Simulation summary

Within r2SCAN+rVV10, monoclinic (P21/c) ZrO2 with Al on 6.25% of the cation sites and compensating vacancies on 1.56% of the O sites (clamped to the polar phase's (001) plane at -2% biaxial strain, in its own lowest orientation, one quasi-random Zr30Al2O63 cell) (remark: not checked against measurements) is found to have a mean static k value at fixed strain of 19.4, a static ε^S_33 in the film frame, long axis along the normal and twofold axis in the plane of 16.6, a one third of the trace of the optical dielectric tensor of 4.80, a lowest principal clamped static permittivity ε^S of 15.9, an intermediate principal static dielectric constant at constant strain of 20.4 and a greatest principal value of the static relative permittivity tensor at zero strain change of 21.8.

SiH2Cl2 adsorbed on Si-terminated TaSi2(10-12) was studied in rev-vdW-DF2 (remark: this method missed its lab check on binding energies; some starts fell apart, so it may be short-lived), where its Gibbs free energy change on adsorption (harmonic) at 200 °C and 10 Pa equals 0.37 eV, its Gibbs free energy change on adsorption (harmonic) at 300 °C and 10 Pa equals 0.63 eV and its Gibbs free energy change on adsorption (harmonic) at 400 °C and 10 Pa equals 0.88 eV.